Computed values

amorphous SiO2 with 4.1 OH per nm², reaction Mo(CO)6 → Mo(CO)5* + CO at a full inhibitor layer of 2,2,6,6-tetramethyl-3,5-heptanedione (enol) (bound by Hthd + OH* → C11H19O2* + H2O; 1.4 per nm²), 1.45 nm² cell, gas at 10 Pa; transition-state theory on optB88-vdW//r2SCAN+rVV10 (remark: not checked against measurements; one patch of a glass that a learned potential made; the reference layer relaxed to a lower form; the separated products may be too high; the slab has a lower form; with estimated vibrations); k_B T² d ln k_des/dT for the gaseous product at 250 °C: 0.18 eV; log10 of the rate coefficient for desorption of the gaseous product in s⁻¹ at 250 °C: 11.8